PET-OMAD-S (machine-learned potential) predicts that SnGeSSe [R3m, no. 160] (+3% isotropic strain within the (0001) plane) has a strain energy of 8.507 meV atom⁻¹ and a mean in-plane stress (negative in compression) of 1.843 GPa.
non-SCC DFTB (tight binding) predicts that α-cristobalite SiO2 [P41212] (+2% biaxial strain in the (110) plane) has a strain energy of 1.494 meV atom⁻¹ and a mean in-plane stress (negative in compression) of 0.886 GPa.
DFT (PBEsol) predicts that Ga9NAs8 [P31m, no. 157] (+0.8% isotropic strain within the (10-10) plane) has a strain energy of 1.247 meV atom⁻¹ and a mean in-plane stress (negative in compression) of 1.216 GPa.
PET-OMat-S (machine-learned potential) predicts that zinc telluride (ZnTe) (uniaxial strain ∥ [111]: +1.5%, transverse dimensions constant) has a strain energy of 1.564 meV atom⁻¹ and a uniaxial stress σ (positive in tension) of 1.100 GPa.
PET-MAD-S 1.6 (machine-learned potential) predicts that CsRbK2Au2Sb2 [Pm, no. 6] (-1.5% isotropic strain within the (001) plane) has a strain energy of 1.115 meV atom⁻¹ and a mean in-plane stress (negative in compression) of -0.282 GPa.
rev-vdW-DF2 predicts that lithium cadmium tin bromide (Li2CdSnBr6) [R3, no. 146] (-1.5% isotropic strain within the (10-10) plane) has a strain energy of 1.414 meV atom⁻¹ and a mean in-plane stress (negative in compression) of -0.548 GPa.
Stillinger-Weber (force field) predicts that HgZn4SSe4 [R3m] (-1% biaxial strain in the (10-10) plane) has a strain energy of 1.535 meV atom⁻¹ and a mean in-plane stress (negative in compression) of -1.060 GPa.
MACE-MPA-0 (machine-learned potential) predicts that MgAl2TiO6 [R3] (-3.6% uniaxial strain along [0001], other dimensions held) has a strain energy of 12.23 meV atom⁻¹ and a uniaxial stress σ (positive in tension) of -11.47 GPa.